Calculated properties

formula & space group & system & method & remark & EA [eV] \\
\hline
monoclinic Mg2Zn2S3Te & Cm & (010) surface, 8.0 Å slab & hybrid DFT (HSE06) & - & 3.05 \\
tetragonal Cs4RuO4 (cesium ruthenium oxide) & I4/m & (001) surface, 11.8 Å slab & r2SCAN+D3(BJ)-ATM & not the ground state & 1.47 \\
Cs2PbF2Cl2 & I4/mmm & (100) surface, 9.7 Å film & hybrid DFT (HSE06) & - & 1.05 \\
monoclinic Cu2Ge3O8 & C2/m & (100) surface, 14.4 Å slab & DFT (r2SCAN) & not the ground state & 5.95 \\
orthorhombic MgCdSSe & Pmc2_1 & (010) surface, 7.2 Å slab & HISS & - & 3.70 \\
monoclinic Hf2SnSe5Te & Cm & isolated sheet, 1-layer slab & MS-PBEl & doubtful & 5.26 \\
monoclinic Pb3Sn3SeTe5 & P2/m & (110) surface, 7.7 Å slab & hybrid DFT (HSE06) & - & 3.98 \\
Rb2HOBr & P21/m & (010) surface, 4.4 Å film & DFT (PBEsol) & - & 1.51 \\